First-principles data

Calculations on the third intermediate in the aqueous cleavage of the Si-Si bond of SiF-Si under the dimer of a nine-atom cage cut from Si(100) and capped with H (a cluster model of silicon) by HF2⁻ (3 further explicit waters, etchant at 1 mol/L, associative path; at this point: with the bond broken and a new group on the center) with ωB97M-V/SMD//B3LYP-D4 yield a q_IAO(central Si) of 1.23 e and an IAO partial charge of the leaving silicon atom of -0.32 e.